Computed values

Q: What does r2SCAN with HSE06 band edges give for v_{Se} in Zn2Sr2O2SeS (P3m1) (at the chemical potential limit most favorable to the defect)?
A: The formation energy (charge +2, Fermi level at VBM) is -1.37 eV, the formation energy (charge +1, Fermi level at VBM) is 0.40 eV, the formation energy (charge 0, Fermi level at VBM) is 1.71 eV, the formation energy (charge -1, Fermi level at VBM) is 4.63 eV and the formation energy (charge -2, Fermi level at VBM) is 8.09 eV.

Q: What does hybrid DFT (HSE06) give for a nearest-neighbor v_{N}–C_{B} pair in h-boron nitride (P63/mmc) (remark: C_B–v_N can rearrange into a lower defect)?
A: The total magnetisation (charge state +2) is 0 Bohr magnetons, the total magnetisation (charge state +1) is 1 Bohr magnetons, the total magnetisation (charge state 0) is 0 Bohr magnetons and the total magnetisation (charge state -2) is 0 Bohr magnetons.

Q: What does r2SCAN with HSE06 band edges give for Li on Sr's site in SrYF5 (C2/c) (in the growth that favours it most) (remark: further charges may be stable)?
A: The formation energy (E_F = E_g/2) is -1.01 eV.

Task: estimate the hybrid DFT (HSE06) result for the (011) surface of VSb2O5 (Pnma) (ending in O over Sb, O and VO, from the bulk band edges).
Answer: electron affinity 2.82 eV

Task: estimate the r2SCAN+rVV10 result for PtSe2Cl2 (C2/m).
Answer: exfoliation energy per unit area 18.1 meV/Å², E_exfol/atom 63 meV atom⁻¹ and ionisation energy I of the free-standing layer 6.73 eV

Task: estimate the r2SCAN with HSE06 band edges result for interstitial Be in wurtzite BeTe (P63mc).
Answer: no. of unpaired e⁻ (charge +2) 0.00, no. of unpaired e⁻ (charge +1) 1, no. of unpaired e⁻ (charge 0) 0.00, no. of unpaired e⁻ (charge -1) 1, no. of unpaired e⁻ (charge -2) 0.00 and no. of unpaired e⁻ (charge -3) 1

Q: What does r2SCAN with HSE06 band edges give for v_{O} in Mo2Zn3O9 (P21/m) (Wyckoff site 2e at 0.34, 0.25, 0.74, growth conditions giving the lowest defect formation energy) (remark: further charges may be stable)?
A: The formation energy (E_F = E_g/2) is 1.76 eV.

Task: estimate the r2SCAN+U result for the (100) NbMnF6 surface (Fm-3m) (outermost layer F, subsurface MnNbF4).
Answer: surface relaxation Δz of the outer F atoms (relative to the slab center, outward positive) 0.04 Å